First-principles data

* alpha-quartz GeO2 (space group P3121), Hf on Ge's site next to a vacancy of Ge, charge -1, spin 1/2, about C1 symmetry, nucleus: Ge with 4 O at 1.73 to 1.85 Å, 2.73 Å from the atom with the most spin: PBEsol on HSE06 geometries nuclear quadrupole coupling constant CQ of ⁷³Ge -26.2 MHz, Voronoi spin population of the atom -0.001 electrons